Calculated properties

[r2SCAN meta-GGA] Co2Pt2NiAl (space group P4mm), (110) facet, slab thickness = 3.8 Å: mean nearest-neighbour (NN) spacing = 2.496 Å, extent of the slab's atomic coordinates along the surface normal = 2.244 Å, minimum distance between any two atoms = 2.402 Å